DFT results

HSE06 gives Mn$_{Zn}$ in CdHgZnS$_3$ (P3m1) (1 in every 4, with +2% equibiaxial strain parallel to (0001) in the ordered crystal's frame) a computed largest spacing between adjacent energy levels near the Fermi level of 1.432 eV, a computed ε(lowest unoccupied) − ε(highest occupied) of 1.432 eV, a total spin moment m$_s$ of the cell of 5 μ_B and a largest local magnetic moment (spin contribution) of 4.479 μ_B.
WC predicts that N$_{O}$ (site 3 of 5) in Li$_2$H$_2$SeO$_5$ (P2$_1$) (dopant: N, 10%) has a computed largest spacing between adjacent energy levels near the Fermi level of 2.515 eV and a computed ε(lowest unoccupied) − ε(highest occupied) of 0.792 eV.
HSE06@PBE predicts that V$_{Si}$[0] in silicon dioxide (P6$_3$22) (36-atom supercell) has a computed largest spacing between adjacent energy levels near the Fermi level of 4.335 eV, a computed ε(lowest unoccupied) − ε(highest occupied) of 0.913 eV, a total spin moment m$_s$ of the cell of 4 μ_B and a largest local magnetic moment (spin contribution) of 0.551 μ_B. Measurements on undoped SiO2 (quartz, P3121) find a band gap of 9.0 eV (approximate).
HSE06 gives zinc-blende BeSe (F-43m) a computed largest spacing between adjacent energy levels near the Fermi level of 3.554 eV and a computed ε(lowest unoccupied) − ε(highest occupied) of 3.554 eV. When it is measured, the band gap is 4.3 eV (adamantine, 300 K).
LAK predicts that Sn$_{Sb}$ (site 1 of 2) in GeSb$_2$S$_4$ (R3m) (1 out of 8) has a computed largest spacing between adjacent energy levels near the Fermi level of 0.408 eV and a computed ε(lowest unoccupied) − ε(highest occupied) of 0.000 eV.
rev-vdW-DF2 predicts that lead(II) bromide (P6$_3$mc) has a computed largest spacing between adjacent energy levels near the Fermi level of 2.419 eV and a computed ε(lowest unoccupied) − ε(highest occupied) of 2.419 eV. In the lab, PbBr2 (Pnma) shows a band gap of 4.23 eV (from exciton spectrum).
HSE06@PBE predicts that B$_{Si}$ (site 2 of 2) in SnGeSi$_2$O$_8$ (P1) (1 out of 4) has a computed largest spacing between adjacent energy levels near the Fermi level of 3.056 eV, a computed ε(lowest unoccupied) − ε(highest occupied) of 1.510 eV, a total spin moment m$_s$ of the cell of 1 μ_B and a largest local magnetic moment (spin contribution) of 0.299 μ_B.
r²SCAN predicts that InGaAlP$_3$ (P3m1) has a computed largest spacing between adjacent energy levels near the Fermi level of 1.552 eV and a computed ε(lowest unoccupied) − ε(highest occupied) of 1.552 eV.